DFT results

NbCl<sub>5</sub> adsorbed on Si-terminated NbSi<sub>2</sub>(10-12) precovered with 16.9 Nb per nm², surface cell area 1.53 nm²; rev-vdW-DF2 (remark: the surface itself rearranges; the layer rearranges into a lower form than its reference; an adsorbed state may be short-lived; it may split as it lands; the layer is metastable); shortest Nb_ads–Nb_surf distance: 2.86 Å; shortest Cl–Nb bond length between adsorbate and surface: 2.39 Å; d<sub>max</sub>(Nb-Cl) within the adsorbate: 2.66 Å